1. t-HfO2:Al (P42/nmc) with 6.25% Al on the cation sublattice and 1.56% charge-compensating V_O on the O sublattice, +1% biaxial strain relative to the polar phase's (111) plane, lowest-energy orientation for this phase, one Hf30Al2O63 SQS cell: r2SCAN+rVV10 (remark: this method missed its lab check; the tetragonal cell is distorted, and is tetragonal only on average) energy relative to the polar orthorhombic Pca2_1 film 26.1 meV per formula unit
2. wurtzite-structure Al0.75Sc0.25N with 8.33% of its cation sites occupied by Y, (0001) film, biaxial strain ε = -3%, one Al32Sc12Y4N48 quasirandom cell, no domain walls: DFT (r2SCAN) (remark: not checked against measurements) piezoelectric tensor component e33 1.54 C/m2, piezoelectric tensor component e31 -0.79 C/m2, piezoelectric tensor component e15 -0.53 C/m2, effective e31 of a clamped film -1.50 C/m2
3. CsCl-type ScPd, Fuchs–Sondheimer p = 0, no grain-boundary scattering, averaged over orientations: r2SCAN + spin-orbit coupling + a Boltzmann size-effect model (remark: not checked against measurements; its bulk resistivity comes from a calculation that missed its lab check) 295 K resistivity of a square nanowire, 5 nm × 5 nm cross-section 26.9 uOhm cm, 295 K resistivity of a square nanowire, 10 nm × 10 nm cross-section 18.4 uOhm cm, 295 K resistivity of a square nanowire, 20 nm × 20 nm cross-section 14.3 uOhm cm, 295 K resistivity of a square nanowire, 50 nm × 50 nm cross-section 11.9 uOhm cm
4. model SiOCH: methylated a-SiO2, 2.8 Si-CH3 nm⁻², 1.4 OH nm⁻², reaction O-H* + MoCl5 → O-MoCl4* + HCl at a full inhibitor layer of bis(dimethylamino)dimethylsilane (bound by SiMe2(NMe2)2 + H* → SiC4H12N* + C2H7N; 0.7 per nm²), A = 1.45 nm², P = 10 Pa: transition-state theory on r2SCAN+rVV10 (remark: not checked against measurements; its electronic state is in doubt; one patch of a glass that a learned potential made; the slab may have a lower form; with estimated vibrations) log10 kr (reverse reaction, kr in s⁻¹) at 400 °C 4.8, log10 of the fraction of impinging molecules that react at 400 °C -16.2
5. the reactant complex of the gas-phase reaction HfCp2Cl2 + HOSiH2OSiH2OH → Hf(OSiH2OSiH2OH)Cp2Cl + HCl, singlet; path: proton relay through the neighboring OH; second reactant: a molecular model of a pair of neighbouring silanols; surface modeled: silica: ωB97X-D3(BJ) ΔS with respect to the free reactants at 298 K and 1 bar -184.9 J/(mol K), sum of Hirshfeld charges on the atoms of the first reactant 0.13 e
6. Mo(110) with adsorbed MoI3: rev-vdW-DF2 (remark: this method missed its lab check on binding energies; a bond is so stretched that an adsorbate may be little more than its pieces; some starts fell apart, so it may be short-lived) adsorption free energy in the harmonic approximation at 200 °C and 10 Pa -5.69 eV, adsorption free energy in the harmonic approximation at 300 °C and 10 Pa -5.39 eV, adsorption free energy in the harmonic approximation at 400 °C and 10 Pa -5.10 eV
7. RuAl (Pm-3m), in tension along [111], other stresses relaxed: RPBE (remark: not checked against measurements; in r2SCAN an instability sets in before the peak) ε_eng at peak tensile stress 17.5 %
8. Ru(0001), with a quarter layer of O in hcp hollows (2×2), B atom (bonded to 4 H and B) of intact adsorbed B2H6, coverage 0.99 per nm²: r2SCAN on r2SCAN+rVV10 geometries (remark: at best metastable, as a reacted form is lower) B Bader charge (ground state) 1.81 e, Bader charge on core-ionised B, counting the hole's positive charge -0.19 e, Bader electron gain ΔN of the adsorbate in response to core ionization (overestimates the transferred charge) 0.76